Calculated properties

Q: What does revTPSS give for Nb3Br8 (#166) (remark: it relaxed far from the starting structure)?
A: The total magnetic moment per atom is 0.0 Bohr magnetons per atom.

Task: estimate the r²SCAN0 result for Ba3Cr2O8 (#166) (remark: in its own antiferromagnetic order).
Answer: total magnetic moment per atom 0.0 Bohr magnetons per atom

Task: estimate the rev-vdW-DF2 result for CsCl-type HoRh (remark: 4f moments left out).
Answer: total magnetic moment per atom 0.0 Bohr magnetons per atom

Task: estimate the revTPSS result for pyrite-type MnS2 (remark: in its own antiferromagnetic order).
Answer: total magnetic moment per atom 0.0 Bohr magnetons per atom

Task: estimate the GGA-PBE result for olivine-type LiNiPO4 (remark: in its own antiferromagnetic order).
Answer: total magnetic moment per atom 0.0 Bohr magnetons per atom

Q: What does MS2 give for C40 NbSi2 (#180)?
A: The total magnetic moment per atom is 0.0 Bohr magnetons per atom.

Q: What does rev-vdW-DF2 give for CuSiO3·H2O (R-3) (remark: in its own antiferromagnetic order)?
A: The total magnetic moment per atom is 0.0 Bohr magnetons per atom.

Task: estimate the HSEsol result for Tb3Fe5O12 (Ia-3d) (remark: 4f moments left out).
Answer: total magnetic moment per atom 0.2 Bohr magnetons per atom
Experiment gives it a saturation moment per atom of 0.91 μB (garnet).